DFT results

Within HSE06+D3(BJ), BaSbS<sub>2</sub>F (P2<sub>1</sub>/c, monoclinic) is found to have a calculated smallest direct gap of 2.673 eV. Nb<sub>7</sub>Co (Im-3m, cubic) was studied in r2SCAN+rVV10, where its volume equals 17.0 Å³ per atom. Ag<sub>2</sub>NiSiTe<sub>4</sub> (I-42m, tetragonal) was studied in PBEsol+DMFT, where its calculated band gap equals 0.00 eV. Ni5Al (P4/mmm) was studied in DFT-HSE06 (remark: doubtful: the cell isn't fully relaxed), where its volume equals 11.6 Å³ per atom. CrAlF6 (Fm-3m) (on the lattice of MoAlF6) was studied in DFT-PBEsol, where its calculated band gap equals 1.27 eV. Within DFT (LDA), La2YBiTe2 (Imm2) (+1.2% uniaxial strain along [001]) is found to have a density of states within about 0.2 eV of the Fermi level of 0.515 states/eV per atom. ScSiSe<sub>3</sub> (Cmc2<sub>1</sub>, orthorhombic) was studied in r2SCAN+rVV10, where its density equals 4.433 g/cm³, its mean distance to the nearest neighbour equals 2.498 Å, its lattice constant a equals 3.707 Å, its lattice constant b equals 18.66 Å, its lattice constant c equals 6.713 Å and its mean distance from the Si site to its 3 nearest neighbours equals 2.415 Å. Within vdW-DF-cx, VRhAu (I4mm) (remark: doubtful: it includes the strain energy of another functional's geometry) is found to have an energy of formation of -0.18 eV per atom. Within DFT-r2SCAN, CrIr<sub>2</sub>Sn (Fm-3m, cubic) (remark: doubtful: the cell is unstable against strain in DFT) is found to have an elastic constant C11 of 197.4 GPa, an elastic constant C12 of 237.8 GPa and an elastic constant C44 of 129.3 GPa. CdZnSe2 (P3m1) (-3.6% biaxial strain in the (0001) plane) was studied in DFT-PBEsol, where its volume equals 24.1 Å³ per atom. Within HSEsol, TiCo<sub>4</sub>Ge<sub>3</sub> (I4/mmm, tetragonal) (remark: doubtful) is found to have a volume of 11.9 Å³ per atom. AuGe<sub>4</sub> (Ccce, orthorhombic) was studied in optB88-vdW, where its calculated band gap equals 0.00 eV. Ge<sub>2</sub>SnS<sub>2</sub>Te (P3m1, trigonal) was studied in PET-MAD-S 1.6 (machine-learned potential), where its bulk modulus equals 28 GPa. Within PET-MAD-S 1.6 (machine-learned potential), V<sub>3</sub>Mo<sub>13</sub> (Amm2, orthorhombic) is found to have a volume of 15.2 Å³ per atom. Within DFT-HSE06, TiV<sub>2</sub>Ga<sub>3</sub> (Cmmm, orthorhombic) is found to have a volume of 14.3 Å³ per atom. PrSeCl (P4/nmm) was studied in DFT-PBEsol, where its net moment equals 0.67 μB per atom. InVO<sub>4</sub> (Cmcm, orthorhombic) (+3% equibiaxial strain in (001), other strain components zero) was studied in DFT-HSE06, where its calculated smallest direct gap equals 4.682 eV, its hole mass (harmonic mean over directions) equals 2.017 m_e, its energy relative to the unstrained cell equals 17.70 meV/atom and its mean in-plane stress, positive in tension equals 6.642 GPa. ScRh<sub>4</sub>In<sub>3</sub> (R-3m, rhombohedral) was studied in HSEsol, where its calculated band gap equals 0.00 eV. Pt<sub>5</sub>Ga<sub>3</sub> (Pbam, orthorhombic) was studied in DFT (LDA), where its density of states within about 0.4 eV of the Fermi level equals 0.302 states/eV per atom. Within r2SCAN+D3(BJ), NbPt<sub>2</sub>S<sub>4</sub>Te<sub>2</sub> (C2/m, monoclinic) (keeping the VPt<sub>2</sub>S<sub>4</sub>Te<sub>2</sub> lattice) is found to have a calculated band gap of 0.00 eV. Within DFT-r2SCAN, Co<sub>2</sub>PdCu<sub>2</sub> (C2/m, monoclinic) (parallel spins) is found to have a largest spin moment on one atom of 1.943 μB. Within CHGNet 0.3.0+D3(BJ) (machine-learned potential), Bi2Se2Te (R3m) (+2% biaxial strain in the (0001) plane) (remark: doubtful: it relaxed to a cell whose proportions differ from the given one's by over 8%) is found to have an energy relative to the unstrained cell of 1.147 meV/atom and a mean in-plane stress, positive in tension of 0.302 GPa. Within HSE06+D3, Hf<sub>2</sub>Pt<sub>2</sub>S<sub>3</sub>Se<sub>5</sub> (P3m1, trigonal) (-1% uniaxial strain parallel to [1-100]) is found to have a calculated band gap of 0.80 eV. La<sub>2</sub>Ir<sub>3</sub>Pd<sub>4</sub> (Fmmm, orthorhombic) was studied in MACE-MPA-0 (machine-learned potential), where its lowest optical phonon at the zone centre (negative if imaginary) equals 38.13 cm⁻¹.